formula & space group & case & theory & remark & result & measured \\
\hline
manganese iron oxide MnFeO3 & R3c, rhombohedral & - & r2SCAN & not the ground state & cell length a 5.048 Å; cell parameter along the c axis 13.66 Å; theoretical density 5.248 g cm⁻³; mean nearest-neighbour (NN) spacing 1.969 Å; mean separation ⟨d⟩ between iron and its 6 closest neighbors 2.066 Å & MnFeO3 (bixbyite, Ia-3): density 4.945 g/cm³ \\
ordered Hf0.5Zr0.5N & P-6m2, hexagonal & - & PBE & without LO-TO splitting & ω_max(Γ) 630 cm-1 & - \\
TiSSe & - & neutral Se-on-S antisite in a sheet, 36 atoms/cell & PBEsol & - & thickness between the outermost atoms 3.164 Å; average nearest-neighbor outward relaxation at the defect site 0.022 Å; max. displacement of host atoms 0.026 Å & - \\
rutile hafnium oxide & - & O-site N, 1 out of 16 & PBE & - & M_tot per cell 1 μ_B; largest local magnetic moment (spin contribution) 0.498 μ_B & - \\
Ti2CN & P-3m1, trigonal & (10-10) slab, 5.2 Å slab & PBE & - & γ_surf 2.3 J m-2 & - \\
tungsten & - & (111) slab, 6.4 Å slab & revPBE & - & electron work function 4.0 eV & work function 4.39 eV (single crystal, (111) face, Nichols data set) \\
lanthanum hexaboride & Pm-3m, cubic & neutral missing B atom, 28 atoms/cell & PBEsol & - & average nearest-neighbor outward relaxation at the defect site -0.022 Å; max. displacement of host atoms 0.035 Å & - \\
K & Fm-3m & neutral H interstitial, 27-atom cell, from the pure elements & MACE-MPA-0 (machine-learned potential) & - & defect formation enthalpy ΔH_f 0.0 eV & - \\
GaBP2 & Pmc21, orthorhombic & - & revPBE & doubtful: the gap is so narrow that the bands may be inverted & directionally averaged hole effective mass (harmonic mean) 0.324 m_0 & - \\
zinc-blende CdSe & F-43m & (110) surface, 12.9 Å film & PBEsol+D3(BJ) & - & electron affinity χ 4.6 eV & CdSe (P63mc): electron affinity 4.95 eV (approximate value) \\
ordered Sn0.5Ge0.5O2 & P21/c, monoclinic & (001) slab, 5.1 Å slab & rigid-ion Morse (force field) & - & γ_surf 1.9 J m-2 & - \\
HfSi3O8 & Immm & - & SevenNet-l3i5 (machine-learned potential) & - & formation energy per atom -2.7 eV per atom & - \\
ordered SnS1.25Se0.75 & P3m1, trigonal & - & r2SCAN+rVV10 & doubtful: it includes the strain energy of another functional's geometry & formation energy per atom -0.5 eV per atom & - \\
MnFe6 & C2/m & (001) surface, 14.4 Å film & PBEsol & doubtful & electron work function 4.6 eV & - \\
Ni3Mn3AsP2 & P-6, hexagonal & Ni-site Cu, 1 out of 9 & PBE & not the ground state & electronic DOS in a window of about ±0.4 eV centered on the Fermi energy 0.697 states/eV per atom; degree of spin polarisation around E_F -35.77 %; M_tot per cell 21.52 μ_B; largest local magnetic moment (spin contribution) 2.484 μ_B & - \\
strontium bismuth oxide SrBi2O4 & C2/m, monoclinic & two-dimensional (2D) nanosheet, layer number N = 1 & PBE+D3(BJ) & - & IP 4.7 eV & - \\
Ga3P2As & Imm2 & (010) surface, 5.9 Å film & HSE06@PBE & - & calculated band gap E_g 0.9 eV & - \\
titanium orthosilicate & P21, monoclinic & (001) slab, 4.8 Å slab & HSE06 & - & electron affinity χ 5.0 eV & - \\
lanthanum yttrium sulfide LaY2S3 & Immm, orthorhombic & - & PBE & - & formation energy per atom -2.1 eV per atom & - \\
cadmium mercury beryllium sulfide CdHgBe2S4 & P3m1, trigonal & (11-20) slab, 9.3 Å slab & PBE0@PBE & - & calculated band gap E_g 3.3 eV & - \\
ordered Sn0.75Si0.25 & P-4m2, tetragonal & - & GFN1-xTB (tight binding) & - & average volume per atom 31 Å3/atom & - \\
Te5Se & C2, monoclinic & (100) slab, 11.8 Å slab & LDA & - & γ_surf 0.6 J m-2 & - \\
titanium silver sulfide Ti3AgS3 & P63/mmc, hexagonal & (0001) slab, 4.5 Å slab & LDA & - & γ_surf 0.9 J m-2 & - \\
CaBa2B2O6 & C2/m, monoclinic & (100) slab, 8.4 Å slab & HSE06@PBE & - & IP 5.4 eV & - \\
titanium vanadium oxide TiV3O8 & Immm, orthorhombic & (001) slab, 9.8 Å slab & HSE06 & doubtful: this k-mesh is coarse for a metal & electron work function 6.3 eV & - \\
scandium indium gallium nitride Sc3InGaN5 & Cm, monoclinic & neutral missing Sc atom (site 3 of 3), 30 atoms/cell & PBEsol & - & average nearest-neighbor outward relaxation at the defect site 0.144 Å; max. displacement of host atoms 0.210 Å & - \\
Li2TaNbO6 & R3 & - & PBE0 & - & calculated widest band gap in the vicinity of the Fermi level 5.753 eV; calculated electronic gap between occupied and empty levels 5.753 eV & - \\
strontium zirconium lead oxide Sr2ZrPbO6 & P4/mbm, tetragonal & - & SevenNet-0 (machine-learned potential) & - & formation energy per atom -2.5 eV per atom & - \\
hafnium molybdenum oxide HfMoO5 & Pmn21, orthorhombic & (100) slab, 3.8 Å slab & PBE0@PBE & - & calculated minimum direct band gap 5.203 eV & - \\
AlGa3P3Sb & Cm, monoclinic & - & SCAN & - & average volume per atom 22 Å3/atom & - \\
B1 lead selenide & - & (001) slab, 9.2 Å slab & PBEsol & - & electron affinity χ 3.8 eV & PbSe (Fm-3m): electron affinity 4.2 eV \\
calcium metavanadate & C2/m, monoclinic & (110) slab, 3.5 Å slab & PBE & - & electron affinity χ 4.4 eV & - \\